Calculations on SrMgSbH (P3m1) with r2SCAN yield a hydrostatic piezoelectric coefficient of 25.2 pC/N, a least principal strain coefficient in a field along the polar axis of -6.9 pC/N, a largest piezoelectric shear coefficient of any cut of 40.0 pC/N and a largest coupling of a shear thickness vibration of 17.2 %.